DFT results

DFT-r2SCAN predicts that strontium silver germanide (SrAg₃Ge) (I4mm) has a σ_abs/V for a small spherical nanoparticle in water at λ = 400–700 nm of 19 μm²/μm³ and a σ_abs/V for a small spherical nanoparticle in water at λ = 700–1350 nm of 6.4 μm²/μm³.
r²SCAN+rVV10 gives HfTe5 (Cmcm) a σ_abs/V for a small spherical nanoparticle in water at λ = 400–700 nm of 17 μm²/μm³ and a σ_abs/V for a small spherical nanoparticle in water at λ = 700–1350 nm of 3.5 μm²/μm³.
DFT-r2SCAN gives ordered Zr₀.₅Ti₀.₅Ag₂ (P4/mmm) a σ_abs/V for a small spherical nanoparticle in water at λ = 400–700 nm of 18 μm²/μm³ and a σ_abs/V for a small spherical nanoparticle in water at λ = 700–1350 nm of 4.7 μm²/μm³.
DFT-r2SCAN predicts that cerium silver germanide (CeAg₂Ge₂) (I4/mmm) has a σ_abs/V for a small spherical nanoparticle in water at λ = 400–700 nm of 16 μm²/μm³ and a σ_abs/V for a small spherical nanoparticle in water at λ = 700–1350 nm of 6.1 μm²/μm³.
r²SCAN+rVV10 predicts that La₄SnAsS₂ (P2/m) has a σ_abs/V for a small spherical nanoparticle in water at λ = 400–700 nm of 15 μm²/μm³ and a σ_abs/V for a small spherical nanoparticle in water at λ = 700–1350 nm of 8.9 μm²/μm³.
r²SCAN+rVV10 predicts that scandium zirconium antimonide (Sc₅ZrSb₆) (C2/m) has a σ_abs/V for a small spherical nanoparticle in water at λ = 400–700 nm of 13 μm²/μm³ and a σ_abs/V for a small spherical nanoparticle in water at λ = 700–1350 nm of 5.3 μm²/μm³.
r²SCAN+rVV10 predicts that cesium silver lead bromide (Cs₃AgPb₂Br₉) (P3̄m1) has a σ_abs/V for a small spherical nanoparticle in water at λ = 400–700 nm of 3.1 μm²/μm³ and a σ_abs/V for a small spherical nanoparticle in water at λ = 700–1350 nm of 9.4 μm²/μm³.
r²SCAN+rVV10 predicts that Sn₅GeSe₆ (C2/m) has a σ_abs/V for a small spherical nanoparticle in water at λ = 400–700 nm of 8.0 μm²/μm³ and a σ_abs/V for a small spherical nanoparticle in water at λ = 700–1350 nm of 2.0 μm²/μm³.